{"formula": "Ag7 Au5", "sg": "C2/m", "xc": "r²SCAN", "computed band gap [eV]": 0.00}
{"formula": "Co1 Te2 Y6", "sg": "Amm2", "xc": "r²SCAN+rVV10", "electrons per atom (filled shells, Y 4d)": 2.2, "band centre from the Fermi level (filled shells, Y 4d) [eV]": -1.59, "electrons per atom (filled shells, Co 3d)": 7.8, "band centre from the Fermi level (filled shells, Co 3d) [eV]": -1.93, "electrons per atom (filled shells, Te 5s)": 1.6, "band centre from the Fermi level (filled shells, Te 5s) [eV]": -12.57}
{"formula": "As1 Bi1 C2 Zr4", "sg": "P6̄m2", "xc": "r²SCAN", "permittivity at 633 nm (ε1)": -2.3, "permittivity at 633 nm (ε2)": 16}
{"formula": "Ba3NpS6", "sg": "R-3c", "xc": "r²SCAN+rVV10", "energy above hull [meV/atom]": 83, "cohesive energy [eV/atom]": 5.01, "density [g/cm³]": 4.61, "formation energy with spin-orbit coupling [eV/atom]": -2.020}
{"formula": "Co3 Rh3 Ta2", "sg": "Pmmm", "xc": "r²SCAN", "absorption of a small sphere in water (400 to 700 nm) [μm²/μm³]": 6.5, "absorption of a small sphere in water (700 to 1350 nm) [μm²/μm³]": 2.6}
{"formula": "Ba5OS4", "sg": "I4", "xc": "r²SCAN+rVV10", "elastic constant (C16) [GPa]": -9.3}
{"formula": "Sr2GaRuO6", "sg": "Fm-3m", "xc": "r²SCAN", "field gradient Vzz (O) [×10²¹ V/m²]": 9.47, "field gradient's asymmetry (O)": 0.03, "quadrupole coupling size (O) [MHz]": 5.86, "highest NQR line (O) [MHz]": 1.76}
{"formula": "Al1 Ga2 Ta2", "sg": "C2/c", "xc": "r²SCAN", "formation energy [eV/atom]": -0.26}
{"formula": "Y2Ag3Al5", "sg": "Ibam", "xc": "r²SCAN", "formation energy [eV/atom]": -0.38}
{"formula": "Ca1 Na2 O6 Pd2", "sg": "C2/m", "xc": "r²SCAN", "hole mass (at 10° from a) [m_e]": 1.2, "hole mass (along b) [m_e]": 2.2, "hole mass (at 10° from the normal to the ab plane) [m_e]": 6.4}
{"formula": "Lu3 Pd1 Ru2", "sg": "P4/mmm", "xc": "r²SCAN", "nearest neighbours (Lu–Ru) [Å]": 2.83, "nearest neighbours (Lu–Pd) [Å]": 2.95}
{"formula": "Gd1 O2 Se1 Tb1", "sg": "P3m1", "xc": "r²SCAN shifted to the HSE06 gap", "refractive index at 589 nm (across c)": 2.31, "refractive index at 589 nm (along c)": 2.35}
{"formula": "Ba2LaNbO6", "sg": "C2/m", "xc": "r²SCAN", "electrons per atom (filled shells, Ba 5p)": 5.9, "band centre from the valence band top (filled shells, Ba 5p) [eV]": -10.71, "electrons per atom (filled shells, La 5d)": 1.3, "band centre from the valence band top (filled shells, La 5d) [eV]": -2.15, "electrons per atom (filled shells, La 4f)": 0.3, "band centre from the valence band top (filled shells, La 4f) [eV]": -1.10}
{"formula": "Ca2 H7 Rb3", "sg": "I4/mmm", "xc": "r²SCAN", "gap slope with pressure [meV/GPa]": -0.6, "computed gap slope with log volume [eV]": 0.01, "computed least direct gap slope with log volume [eV]": 0.11, "hydrostatic bulk modulus [GPa]": 21.1}
{"formula": "ZnScMo3O8", "sg": "Cc", "xc": "r²SCAN+U", "electron mass (along a) [m_e]": 1.4}
{"formula": "ordered Mg₀.₂₅Hg₀.₇₅Te", "sg": "I4̄2m", "xc": "r²SCAN+rVV10", "electrons per atom (filled shells, Hg 5d)": 10, "band centre from the valence band top (filled shells, Hg 5d) [eV]": -6.80, "electrons per atom (filled shells, Te 5s)": 1.9, "band centre from the valence band top (filled shells, Te 5s) [eV]": -11.06, "electrons per atom (filled shells, Te 5p)": 5.0, "band centre from the valence band top (filled shells, Te 5p) [eV]": -2.17}
{"formula": "Fe5 P3 Th1", "sg": "Pnma", "xc": "r²SCAN", "net magnetic moment [μB/atom]": 1.33}
{"formula": "Mg1 Pd4 Sc3", "sg": "R3̄m", "xc": "r²SCAN", "states at the Fermi level [per eV per atom]": 0.58}
{"formula": "Al1 Cr1 O6 Sb1", "sg": "P4₂nm", "xc": "r²SCAN+U", "hole mass (in the ab plane) [m_e]": 1.8, "hole mass (along c) [m_e]": 2.4}
{"formula": "BaHf4Te8", "sg": "R-3m", "xc": "r²SCAN+rVV10", "shear modulus [GPa]": 18.7, "Young's modulus [GPa]": 46.2, "Poisson ratio": 0.23, "density [g/cm³]": 6.76, "hydrostatic bulk modulus [GPa]": 26.6, "universal anisotropy index": 1.7}
{"formula": "Co1 In6 Sn2", "sg": "P6̄2m", "xc": "r²SCAN", "formation energy [eV/atom]": 0.07}
{"formula": "Na3V3O8", "sg": "C2/m", "xc": "HSE06", "sizes of the largest moments within atomic spheres (V) [μB]": 1.52}
{"formula": "Cs2LiGdBr6", "sg": "Fm-3m", "xc": "r²SCAN+rVV10", "electrons per atom (filled shells, Cs 5p)": 6.0, "band centre from the valence band top (filled shells, Cs 5p) [eV]": -6.52, "electrons per atom (filled shells, Gd 5d)": 1.8, "electrons per atom (filled shells, Gd 4f)": 7.1, "band centre from the valence band top (filled shells, Gd 4f) [eV]": -3.64, "electrons per atom (filled shells, Br 4p)": 5.6}
{"formula": "Co2 Ni1", "sg": "P3̄m1", "xc": "r²SCAN", "log moment slope with log volume": 0.47, "hydrostatic bulk modulus [GPa]": 225}